We ran GGA-PBEsol on Ba2ReH7 (Cm) and found that its vt (polycrystal) is 1.496 km s⁻¹ and its Debye characteristic temperature from elastic data is 208.4 K.
We ran GGA-PBEsol on Ag2AlBTeSe3 (P1) and found that its vt (polycrystal) is 1.898 km s⁻¹ and its Debye characteristic temperature from elastic data is 225.0 K.
We ran MACE-MPA-0 (machine-learned potential) on ZrScRh10 (C2/m) and found that its vt (polycrystal) is 3.143 km s⁻¹ and its Debye characteristic temperature from elastic data is 423.5 K.
When GaB2N2P (I-4m2) is calculated with GGA-PBEsol, the vt (polycrystal) is 6.143 km s⁻¹ and the Debye characteristic temperature from elastic data is 951.4 K.
When Zn2GeSiSbAs3 (P1) is calculated with MACE-MPA-0 (machine-learned potential), the vt (polycrystal) is 2.343 km s⁻¹ and the Debye characteristic temperature from elastic data is 269.7 K.
We ran PET-OMAD-S+D3(BJ) (machine-learned potential) on MgCd4Se3S2 (C2) and found that its vt (polycrystal) is 1.657 km s⁻¹ and its Debye characteristic temperature from elastic data is 189.6 K.
We ran GGA-PBEsol on Ba4Zn3Bi3 (Cm) and found that its vt (polycrystal) is 1.306 km s⁻¹ and its Debye characteristic temperature from elastic data is 134.8 K.
We ran GGA-PBEsol on YSbO3 (R3m) and found that its vt (polycrystal) is 2.206 km s⁻¹ and its Debye characteristic temperature from elastic data is 284.5 K.